Simulation summary

Mo on In's site next to interstitial F in bixbyite In2O3 (space group Ia-3) (charge 0, spin 1, on the In site with 6 O at a mean 2.19 Å, about C1 symmetry, nucleus: In with 6 O at 2.13 to 2.25 Å, 3.34 Å from the atom with the most spin) was studied in PBEsol on HSE06 geometries (remark: rough, as it's sensitive to the k-mesh; the isotropic part lacks core polarization), where its isotropic ¹¹⁵In hyperfine coupling a equals 90.2 MHz and its axial ¹¹⁵In hyperfine coupling b (A∥ = a + 2b) equals 2.39 MHz.